Formula; Space group; System; Functional; Result
rhombohedral MgMnO2; R-3m, rhombohedral; at 300 K; r2SCAN+U; "cubic force at classical thermal amplitudes (% of harmonic) 15; four-phonon percentage of the total scattering rate of heat-carrying phonons 8; coherences' conductivity κC as a percentage of total lattice thermal conductivity 3"
cubic yttrium carbonate; I2_13, cubic; -; r2SCAN meta-GGA; "Fröhlich polaron constant α of conduction electrons 11.0; Fröhlich α (holes) 8.24; average longitudinal optical (LO) phonon energy 55 meV"
tetragonal ordered In0.5Ga0.5S; I4/mcm, tetragonal; at 300 K; r2SCAN meta-GGA; "cubic force at classical thermal amplitudes (% of harmonic) 18; four-phonon percentage of the total scattering rate of heat-carrying phonons 29; coherences' conductivity κC as a percentage of total lattice thermal conductivity 8"
Sr2ZnWO6; P21/c; at 300 K; r2SCAN meta-GGA; "lattice thermal conductivity (κl) along [100] 2.7 W/(m·K); b-axis lattice thermal conductivity 2.6 W/(m·K); phonon thermal conductivity parallel to c 2.7 W/(m·K)"